Computed values

Crystal, Space group, Case, experiment, Functional, Remark, Result
La4Ga2Si3Ge3, No. 5, -, -, DFT (r2SCAN), -, DOS near EF (about ±0.4 eV) 0.390 states/eV per atom
Mo2Pt2Se7Te, No. 156, fixed Zr2Pt2Se7Te cell, -, DFT (LDA), -, DOS near EF (about ±0.4 eV) 0.690 states/eV per atom; largest on-site spin moment 0.000 μ_B
zirconium titanium nitride Zr7TiN4, No. 44, -, -, DFT (r2SCAN), -, DOS near EF (about ±0.4 eV) 0.466 states/eV per atom; ω_max(Γ) of the simulation cell 549.7 cm-1; formation energy referenced to the P42/mnm phases of Zr2N and Ti2N 26.80 meV atom⁻¹
HfZn, Pm-3m, -, -, PBEsol+SOC, -, DOS near EF (about ±0.4 eV) 0.458 states/eV per atom
intermetallic TaNb2Mo2Rh, No. 107, -, -, optB88-vdW, -, DOS near EF (about ±0.4 eV) 0.712 states/eV per atom
Zr4V4SiGe3, I4mm, -, -, DFT (PBEsol), -, DOS near EF (about ±0.4 eV) 0.530 states/eV per atom; G_Hill 72.73 GPa; VRH Young's modulus 189.9 GPa; C11 346.4 GPa; C12 43.27 GPa; C13 91.15 GPa
Ca2HfZrSbP3, No. 6, -, -, LAK, -, DOS near EF (about ±0.4 eV) 0.146 states/eV per atom
Sr6Ag3AlSn2, C2, +2% uniaxial strain along [001], -, sX-LDA, -, DOS near EF (about ±0.4 eV) 0.690 states/eV per atom
PtCd2, Fm-3m, -, -, r²SCAN-L, doubtful, DOS near EF (about ±0.4 eV) 0.351 states/eV per atom
intermetallic CaAu3Ga2, No. 65, -, -, DFT (r2SCAN), -, DOS near EF (about ±0.4 eV) 0.329 states/eV per atom; ω_max(Γ) of the simulation cell 228.8 cm-1
TaSi2C3, No. 186, -, -, HSE12+SOC, -, DOS near EF (about ±0.4 eV) 0.198 states/eV per atom
La2W4Pb2SiGeC2, No. 107, -, -, DFT (r2SCAN), -, DOS near EF (about ±0.4 eV) 0.454 states/eV per atom; ω_max(Γ) of the simulation cell 695.3 cm-1; formation energy referenced to the I4mm phases of La2W4SiGe3C2 and La2W4Pb3SiC2 -35.54 meV atom⁻¹
strontium lanthanum copper silicide SrLaCu4Si4, No. 65, -, -, WC, -, DOS near EF (about ±0.4 eV) 0.323 states/eV per atom
Sc3Co2PdAg3Zn3, No. 44, -, -, hybrid DFT (HSE06), -, DOS near EF (about ±0.4 eV) 0.405 states/eV per atom; DOS spin polarization near EF 6.49 %; largest on-site spin moment 1.935 μ_B
Zr3C2S, No. 194, -, -, revTPSS, -, DOS near EF (about ±0.4 eV) 0.213 states/eV per atom
Ca2Ru2GaSi, P4mm, -, -, rev-vdW-DF2, -, DOS near EF (about ±0.4 eV) 0.594 states/eV per atom
intermetallic LaZnAl, No. 44, -, -, r²SCAN+SOC, -, DOS near EF (about ±0.4 eV) 0.517 states/eV per atom
titanium nitride, No. 194, -, -, r²SCAN+SOC, -, DOS near EF (about ±0.4 eV) 0.439 states/eV per atom
intermetallic BaCu2, No. 65, -, -, optB88-vdW, -, DOS near EF (about ±0.4 eV) 0.439 states/eV per atom
barium strontium nickel silicide BaSr3Ni4Si4, No. 107, at p = 2 GPa, -, vdW-DF-cx, -, DOS near EF (about ±0.4 eV) 0.671 states/eV per atom
B2 ScRu, No. 221, -, Young's modulus 155 GPa (B2), DFT (PBEsol), -, DOS near EF (about ±0.4 eV) 0.922 states/eV per atom; G_Hill 58.80 GPa; VRH Young's modulus 156.9 GPa; C11 262.9 GPa; C12 104.5 GPa; C44 48.10 GPa
V6Mo3Al2Zn, Immm, -, -, DFT (r2SCAN), -, DOS near EF (about ±0.4 eV) 0.981 states/eV per atom
Sr3Hf3Sb2P4, No. 2, fixed Ba3Hf3Sb2P4 cell, -, r²SCAN+SOC, -, DOS near EF (about ±0.4 eV) 0.155 states/eV per atom
TiMoCN, No. 157, -, -, DFT (PBEsol), -, DOS near EF (about ±0.4 eV) 0.460 states/eV per atom; G_Hill 123.6 GPa; VRH Young's modulus 321.9 GPa; C11 417.9 GPa; C12 226.2 GPa; C13 148.5 GPa